We ran LDA on MgW5Se8 (magnesium tungsten selenide) (space group #216) and found that its ΔH_f is -0.04 eV atom⁻¹.
When Hf4CN (space group I41md) is calculated with r²SCAN+rVV10, the electronic DOS in a window of about ±0.4 eV centered on the Fermi energy is 0.427 states/eV per atom.
We ran PBEsol on ScNi3Ga2 (space group P63/mmc) (remark: without LO-TO splitting) and found that its highest Γ-point phonon frequency is 258 cm^-1.
When 1T-niobium(IV) sulfide is calculated with HSE06+D3(BJ), the electronic DOS in a window of about ±0.2 eV centered on the Fermi energy is 0.422 states/eV per atom, the average electron speed at the Fermi level is 6.098 10⁵ m/s, the Voigt–Reuss–Hill shear modulus is 50.36 GPa, the Hill Young's modulus E_H is 118.3 GPa, the relative energy E_rel (reference: R3m structure) is 37.97 meV per atom and the ν (Hill average) is 0.175.